* Ge on In's site with added H near the interface of amorphous HfO2 on amorphous In2O3, 3.1 Å into the amorphous In2O3 from interface 1: TASK (remark: one site in one model; shallow levels aren't counted) equilibrium trap charge state with E$_{F}$ at E$_{v}$ of a-In$_{2}$O$_{3}$ 4 e, thermodynamically stable charge state for E$_{F}$ at the a-In$_{2}$O$_{3}$ CBM 2 e